Simulation summary

Calculations on a Ga atom (bonded to 4 O; 2.46 Å from the defect) at interstitial H (charge +1; as a hydroxyl; nearest metals Ga at 2.5 Å, In at 2.7 Å, In at 2.7 Å, In at 2.8 Å and Zn at 3.1 Å) in InGaZnO4 (amorphous, low density, 5.53 g/cm³) with LAK on r²SCAN geometries (remark: such values missed their lab check; a learned potential made the glass) yield a quadrupole coupling C_Q of ⁷¹Ga of 13.1 MHz.